{"formula": "dimerized Si(100) (2×1) with a monolayer of H, one on each dimer atom", "case": "Br atom (bonded to Si of the surface; one of 2 alike) of reacted Br2 (split into 2 × Br (on Si)), coverage 0.85 per nm²", "xc": "HSE06 ΔSCF on r2SCAN+rVV10 geometries", "remark": "its lab check passed, but had no case like this; other products may be lower", "BE(Br 3d5/2) relative to E_vac of the surface prior to adsorption (single-line experimental calibration) [eV]": 74.03}
{"formula": "bixbyite indium sesquioxide", "sg": "Ia-3, cubic", "case": "niobium on the indium site (Nb(In)), C2-symmetric In site, charge +2", "xc": "PBEsol", "on-site spring constant k_min of niobium in the most compliant direction [eV/Å²]": 25.3, "middle eigenvalue of the on-site force-constant matrix of Nb [eV/Å²]": 27.8, "on-site spring constant k_max of niobium in the direction of greatest stiffness [eV/Å²]": 29.5}
{"formula": "layered hexagonal (held flat) AlN with Y on 16.7% of the cation sites", "case": "clamped to the wurtzite phase's (0001) plane at -3% biaxial strain, one quasi-random Al40Y8N48 cell", "xc": "r2SCAN", "remark": "not checked against measurements", "energy relative to the wurtzite film [meV per formula unit]": 552.7}
{"formula": "CBr2I + Cl channel of gas-phase CClBr2I dissociation", "xc": "PBE0-D3(BJ)//ωB97X-D3(BJ)", "remark": "not checked against measurements", "energy required to break the bond at T = 0 K [eV]": 2.77}
{"formula": "rutile TiO2 with 2 Er_Ti and 1 V_O per 12-f.u. cell", "case": "lowest arrangement found, stress-free, space group Pm, the ideal rutile cell's axes a ≤ b", "xc": "PBEsol on r2SCAN+rVV10 geometries", "remark": "not checked against measurements; the rutile cell can't hold a distortion that may lower it; its symmetry isn't settled", "a-axis Born effective charge averaged over the Er atoms [e]": 4.16, "bb component of the Born effective charge tensor averaged over Er sites [e]": 4.16, "mean Z*_cc(Er) [e]": 4.98, "a-axis Born effective charge averaged over the Ti atoms [e]": 5.41, "bb component of the Born effective charge tensor averaged over Ti sites [e]": 5.41, "mean Z*_cc(Ti) [e]": 6.22}
{"formula": "amorphous In-Ga-Zn oxide (In:Ga:Zn = 1:3:2)", "case": "In atom (bonded to 5 O at 2.05 to 2.25 Å), defect-free, quenched sample 3", "xc": "LAK on r2SCAN geometries", "remark": "such values missed their lab check, which had only other elements; a learned potential made the glass", "indium-115 quadrupolar coupling C_Q [MHz]": -228}
{"formula": "non-crystalline In-Ga oxide of metal composition In:Ga = 3:1", "case": "18 non-hydroxyl O atoms (those within 4 Å of the defect) at an O vacancy holding two H (charge +2; as one H on metal and a hydroxyl; the missing O was bonded to 1 In and 2 Ga; nearest metals Ga at 1.7 Å, Ga at 2.2 Å, In at 2.4 Å, In at 3.2 Å and Ga at 3.4 Å)", "xc": "r2SCAN", "remark": "not checked against measurements; a learned potential made the glass; includes a lasting rearrangement of the glass; without the cell's charged background, about 0.2 eV higher per unit of positive charge", "mean initial-state chemical shift in O 1s binding energy with respect to the same sites in the defect-free host [eV]": 0.14}
{"formula": "amorphous Si3N4 with 4.3 NH2 and 4.3 NH per nm², carrying the product of Ru(dmbd)(CO)3 → Ru(dmbd)(CO)2* + CO", "case": "reaction Ru(dmbd)(CO)2* + H2 → Ru(dmbd)(CO)(H2)* + CO (with the co-reactant's H-H bond parted), 1.16 nm² cell, gas at 10 Pa", "xc": "transition-state theory on HSE06-D3(BJ)//r2SCAN+rVV10", "remark": "not checked against measurements; its edge-sharing tetrahedra may be unusually reactive; one patch of a glass that a learned potential made; the ligand could probably leave far faster unaided; the slab has a lower form; with estimated vibrations", "log10 of the net rate per site in s⁻¹ at 150 °C, for this reaction in the absence of competing ones": -22.0, "log10 of the net rate per site in s⁻¹ at 250 °C, for this reaction in the absence of competing ones": -17.3, "log10 of the net rate per site in s⁻¹ at 350 °C, for this reaction in the absence of competing ones": -14.1, "log10 of the net rate per site in s⁻¹ at 450 °C, for this reaction in the absence of competing ones": -11.8}
{"formula": "pristine Co(0001)", "case": "ordered monolayer of the phosphonic acid C11H25O4P (R-PO(OH)2 → RPO3H* + ½ H2, R = 11-hydroxyundecyl), 4.76 molecules per nm², 1 per cell", "xc": "rev-vdW-DF2", "remark": "this kind of calculation missed its lab check; such changes were mostly too negative", "coating-induced work function change [eV]": -1.28}
{"formula": "ruthenium monoaluminide", "sg": "Pm-3m, cubic", "case": "antiphase boundary with (110) as its boundary plane, with a shift of 1/2[1-11], after sliding sideways from the ideal structure", "xc": "r2SCAN", "remark": "rough", "expansion normal to the fault plane [Å]": 0.17}
{"formula": "the gas-phase dissociation MeCpH → C5H5 (SMILES [C]1=CC=CC1) + CH3", "case": "parent molecule: 1-methylcyclopentadiene", "xc": "PBE0-D3(BJ)//ωB97X-D3(BJ)", "remark": "not checked against measurements", "energy required to break the bond at T = 0 K [eV]": 4.54}
{"formula": "TaN", "sg": "P-6m2", "case": "H migration by the interstitial mechanism, no tunneling, in the slowest direction, within the (001) plane", "xc": "PBEsol + harmonic transition-state theory on rescaled r2SCAN geometries and vibrations", "remark": "not checked against measurements", "log10 of the diffusion coefficient in m²/s at 100 °C": -39.0, "log10 of the diffusion coefficient in m²/s at 400 °C": -24.1, "log10 of the diffusion coefficient in m²/s at 800 °C": -17.2, "Arrhenius activation energy E_a of diffusion at 400 °C [eV]": 2.47, "common logarithm of the diffusion frequency factor D₀ in m²/s at 400 °C": -5.6}
{"formula": "Ru(0001) whose terrace holds 1.0 F atoms per nm²", "case": "etch step *RuO2 + *F → RuO2F(g) (the Ru is an adatom, and takes F from the terrace), 1.01 nm² cell", "xc": "r2SCAN+rVV10", "remark": "not checked against measurements", "reaction energy to the adsorbed products, before desorption [eV]": -0.18}
{"formula": "amorphous In-Ga-Zn oxide (In:Ga:Zn = 1:2:1)", "case": "O atom (bonded to 2 Ga and 1 Zn at 1.82 to 2.00 Å), defect-free, quenched sample 2", "xc": "r2SCAN", "remark": "such values missed their lab check; a learned potential made the glass", "¹⁷O C_Q [MHz]": -4.05, "EFG asymmetry parameter η": 0.84}
{"formula": "polar orthorhombic (Pca21) Hf0.5Zr0.5O2 with Ca on 3.12% of the cation sites and compensating vacancies on 1.56% of the O sites", "case": "(001) film at -1% biaxial strain, one quasi-random Zr16Hf15CaO63 cell, single domain, axis 1 the long one and 3 along the polarization as counted from fluorite", "xc": "r2SCAN+rVV10", "remark": "not checked against measurements", "elastic stiffness constant C44 [GPa]": 90, "elastic stiffness constant C55 [GPa]": 91, "elastic stiffness constant C66 [GPa]": 129}
{"formula": "non-crystalline InGaZnO4 formed by cooling at 270 kelvin per picosecond", "case": "O atom (bonded to 1 In and 2 Ga; 2.20 Å from the defect) at an O vacancy (charge +2; the missing O was bonded to 2 In and 1 Zn; nearest metals Zn at 2.0 Å, In at 2.0 Å, In at 2.6 Å, Ga at 3.1 Å and Ga at 3.2 Å)", "xc": "HSE06 on r2SCAN geometries", "remark": "such values missed their lab check; a learned potential made the glass", "¹⁷O C_Q [MHz]": 5.60}
{"formula": "a free-standing (010) film of 6 cation layers cut from antipolar orthorhombic (Pbca) HfO2", "case": "indexed on a 10.0 × 5.2 × 5.0 Å cell, at +1.5% biaxial strain, bare", "xc": "one-shot HSE06 on r2SCAN+rVV10 orbitals and geometries", "remark": "not checked against measurements; the k-mesh can miss a band edge", "electron affinity (EA) based on the bulk conduction band edge, averaged over the top and bottom surfaces [eV]": 3.28}
{"formula": "rutile-structured TiO2 with 1 aluminum substituted for titanium and 1 interstitially incorporated lithium per 16 formula units", "case": "lowest arrangement found, stress-free, space group Cm, the ideal rutile cell's axes a ≤ b", "xc": "LDA", "remark": "not checked against measurements; the rutile cell can't hold a distortion that may lower it; undoped rutile TiO2 comes out much too soft; includes local shifts around the defects", "mean polar off-centring of titanium along the a axis [Å]": 0.007, "average polar shift of Ti in the b direction [Å]": 0.007, "mean Ti polar displacement along the c axis [Å]": 0.000, "P_ionic from formal oxidation states [μC/cm²]": 2.0}
{"formula": "β-gallia", "case": "bismuth on the gallium site (Bi(Ga)), charge +2, on the Ga site with 6 O at 1.94 to 2.07 Å, atom: O with 2 Ga at 1.89 to 2.01 Å and 1 Bi at 2.07 Å, 2.1 Å from the defect", "xc": "r2SCAN", "net Bader charge on O in the ground state [e]": -1.19, "change in O Bader charge relative to the perfect crystal [e]": 0.11}
{"formula": "gallium(III) arsenide", "case": "phosphorus on the gallium site (P(Ga)), charge +1, 1 unpaired electron, no free-carrier scattering", "xc": "PBEsol (partly with r2SCAN force constants) + T-matrix and Boltzmann transport", "remark": "the same calculation in r2SCAN missed its lab check on dopants that give free carriers; the defect's scattering is probably a little low; leaves out scattering by the defect's spin or reorientation; from a small supercell, whose images affect the defect strongly", "defect concentration n_d that lowers κ_L by 10% at room temperature [cm⁻³]": 6.4e+18, "defect concentration n_d that lowers κ_L by 50% at room temperature [cm⁻³]": 1.2e+20}
{"formula": "gas-phase reaction Sc(tBu)3 → ScH(tBu)2 + Me2C=CH2", "xc": "CCSD(T)//PBE0-D3(BJ)", "remark": "not checked against measurements", "reaction enthalpy at 298 K [kJ/mol]": 93.0}
{"formula": "AlF3 surface species on an Al3Ti(110) slab with aluminum termination", "xc": "detailed balance with unit sticking on rev-vdW-DF2", "remark": "this method missed its lab check on binding energies", "desorption rate constant at 200 °C, log10(k/s⁻¹)": -5.5, "desorption rate constant at 300 °C, log10(k/s⁻¹)": -1.7, "desorption rate constant at 400 °C, log10(k/s⁻¹)": 1.0}
{"formula": "α-quartz SiO2", "sg": "P3221", "case": "C on O's site next to Ge on Si's site, charge -1, spin 1/2, about C1 symmetry, nucleus: O with 2 Si at 1.59 to 1.63 Å, 2.76 Å from the atom with the most spin", "xc": "r2SCAN on HSE06 geometries", "remark": "in a test radical the isotropic part was over 25% off the all-electron value", "a_iso(¹⁷O) [MHz]": -6.94, "b(¹⁷O) in A∥ = a + 2b [MHz]": -1.52}
{"formula": "bare β-Mo2N (001) surface", "case": "surface N atom (bonded to 6 Mo; 2.3 Å below the surface's top heavy atom; one of 8 alike)", "xc": "RPBE ΔSCF on r2SCAN+rVV10 geometries", "remark": "its lab check passed, but had no case like this", "BE(N 1s) relative to the Fermi edge with single-line experimental calibration [eV]": 398.37, "N 1s binding energy shift relative to the substrate peak [eV]": 0.19}